the orthorhombic Gd₂HfO₅(001) surface in #63 (terminated by Gd over O, from the bulk band edges) was studied in HSE06, where its E_vac − E_CBM equals -0.65 eV.
Within r²SCAN, the (010) surface of Ba2SnF8 in C2/m (ending in 2 F over Ba2SnF4, from the bulk band edges) is found to have an E_vac − E_CBM of 2.63 eV.